With PBEsol, we obtain for TiTaMnNi (space group No. 216) (under biaxial strain of -0.5% in the (001) plane) (remark: without LO-TO splitting) a highest zone-center phonon of 262 cm-1.

Calculations on bismuth antimonate (BiSbO4) (space group No. 36) with AM05 yield a hole mass (harmonic mean over directions) of 1.741 m_e.

With PBEsol, we obtain for strontium zinc oxide (SrZnO2) (space group No. 62) a mean electronic relative permittivity of 4.317 and a long-wavelength refractive index (mean over directions) of 2.078.

With HSE06, we obtain for TaTi2InB (space group No. 123) (remark: without LO-TO splitting) a highest zone-center phonon of 729 cm-1.

Calculations on KMg4SbBi2 (space group No. 123) with PBEsol+D3(BJ) yield a volume of 28.9 Å³/atom.

With HISS, we obtain for Ir2CuAl (space group No. 99) a calculated band gap of 0.00 eV.

With PBEsol, we obtain for LaGd2Al3Te6 (space group P1) a magnetic moment of 1.17 μB/atom.

Calculations on In2BAs2Sb (space group Imm2) with PBEsol yield an elastic Debye temperature of 283.4 K.

With SG4, we obtain for K2YRuO6 (space group No. 225) a volume of 13.8 Å³/atom.

Calculations on CsRb3AuBr3 (space group No. 38) with r2SCAN yield a volume of 43.5 Å³/atom.

Calculations on Ti3AlC (space group No. 221) with SCAN yield a volume of 14.5 Å³/atom.

Calculations on Fr2ZnF5 (space group P4/mmm) with PBEsol yield a lowest optical phonon at the zone centre (negative if imaginary) of 41.00 cm⁻¹.

With r2SCAN, we obtain for MgZrNi2 (space group Fm-3m) (+0.75% shear strain between [001] and [110]) a density of states within about 0.2 eV of the Fermi level of 0.688 states/eV per atom, a mean Fermi velocity of 4.838 10⁵ m/s, an energy relative to the unstrained cell of 0.182 meV/atom and a shear stress of 0.504 GPa.

With r2SCAN, we obtain for InGaAlP3 (space group No. 44) a volume of 22.1 Å³/atom.

With HSE06+D3(BJ), we obtain for PtClBr3 (space group No. 9) a formation energy of -0.51 eV/atom.

With HSE06, we obtain for TaPd5 (space group No. 65) a lowest optical phonon at the zone centre (negative if imaginary) of 90.11 cm⁻¹.